First-principles data

compound	space group	case	method	remark	result	experimental value
rhombohedral AlCa<sub>4</sub>Ga<sub>2</sub>	R-3m, no. 166	(10-11)-oriented surface, 8.7 Å thick layer	DFT (PBEsol)	-	WF 2.87 eV	-
Ta2O5	Cmmm	Cr substituting for Ta, 1 in 8	DFT (r2SCAN)	-	substitution energy 5.07 eV	-
ScHfZr6	P-6m2	Mo substituting for Zr (site 1 of 2), 1 in 18	rev-vdW-DF2	-	DOS within ~0.4 eV of E<sub>F</sub> 1.082 states/eV per atom	-
orthorhombic CaSb<sub>4</sub>V<sub>3</sub>	Fmmm, no. 69	Sn incorporated on the Sb sublattice (6-fold site), 1-in-16 replacement	optPBE-vdW	doubtful: it includes the strain energy of another functional's geometry	substitution energy -0.18 eV	-
Y3Fe8Ni	R-3m	neutral Ni-on-Fe antisite (7-fold site), 36-atom cell	DFT (r2SCAN)	-	DOS within ~0.4 eV of E<sub>F</sub> 0.682 states/eV per atom; spin polarization P close to the Fermi level -47.15 %; net spin magnetisation per cell 53.95 μ_B; maximum spin magnetic moment on a single atom 2.791 μ_B	-
Au<sub>5</sub>LaY<sub>4</sub>	-	slab model of the (110) surface, with a thickness of about 10 Å	hybrid DFT (HSE06)	-	calculated bandgap 0.00 eV	-
monoclinic Ag<sub>4</sub>GeHg<sub>2</sub>S<sub>2</sub>SiTe<sub>6</sub>	Cm, no. 8	-	hybrid DFT (HSE06)	-	E<sub>f</sub> -0.23 eV atom⁻¹	-
orthorhombic Mg<sub>2</sub>O<sub>4</sub>Si	Cmc2<sub>1</sub>, no. 36	Ta incorporated on the Mg sublattice (4-fold site), 1-in-12 replacement	GW (G₀W₀@r2SCAN)	doubtful	calculated widest band gap in the vicinity of the Fermi level 3.366 eV	undoped Mg2O4Si (forsterite, Pnma): band gap 8.7 eV (300 K, normal-incidence specular reflectance)